Compound  Space group  System  Method  Remark  Relative energy ΔE with respect to the most favorable terrace site [eV]
copper  Fm-3m  H adatom on the (111) surface, unreconstructed, with the B step (close-packed, with a triangular microfacet), on the vicinal (332) surface with terraces 11.7 Å wide, one H per 7.6 Å of step, with H at the step, in an fcc hollow, bonded to 2 Cu of the step's edge and 1 Cu of the terrace  RPBE on rescaled PBEsol geometries  not checked against measurements; sensitive to the k-mesh  -0.07